Simulation summary

## 4H-SiC, Be-on-Si substitution, on the 2b site with 4 C neighbours at a mean 1.89 Å, with the pure elements as reservoirs
rev-vdW-DF2 with HSE06 band edges results
remark: a lower state may be missing; not checked against measurements
formation energy (E_F = E_g/2): 2.44 eV
favoured charge state with the Fermi energy at the middle of the band gap: -2 e

## gas-phase reaction Hf(OiPr)4 + H2O → Hf(OH)(OiPr)3 + iPrOH
ωB97M(2)//PBE0-D3(BJ) results
remark: not checked against measurements; the saddle lies below the separated products; the reactants first form a complex; the barrier from the reactants' complex may be much higher
one-step barrier height in enthalpy at 298 K with respect to the free reactants: -13.5 kJ/mol